Calculated properties

[a collision-limit estimate on ωB97M(2)//PBE0-D3(BJ) with Lindemann falloff] the gas-phase reaction CH3CH(CH3)CH3 → CH3CHCH3 + CH3 (remark: not checked against measurements): log10 of an upper bound on the rate constant in s⁻¹ (300 °C, in 100 Pa of N2) = -14.2
[a collision-limit estimate on r²SCAN-D4//PBE0-D3(BJ) with Lindemann falloff] gas-phase reaction Si2Cl6 → SiCl2SiCl3 + Cl (remark: not checked against measurements): log10 of an upper bound on the rate constant in s⁻¹ (300 °C, in 100 Pa of N2) = -21.6
[a collision-limit estimate on r²SCAN-D4//PBE0-D3(BJ) with Lindemann falloff] gas-phase reaction HiPr-amd → CH3CH(CH3)NHC(CH3)N + CH3CHCH3, HiPr-amd: N,N'-diisopropylacetamidine (remark: not checked against measurements): log10 of an upper bound on the rate constant in s⁻¹ (300 °C, in 100 Pa of N2) = -5.3
[a collision-limit estimate on r²SCAN-D4//PBE0-D3(BJ) with Lindemann falloff] gas-phase reaction Al(CH3CH(CH2)CH3)2(EtCp) → Al(cyclo[C(CH2)CHCHCHCH])(CH3CH(CH2)CH3)2 + CH3 (remark: not checked against measurements): log10 of an upper bound on the rate constant in s⁻¹ (300 °C, in 100 Pa of N2) = -6.2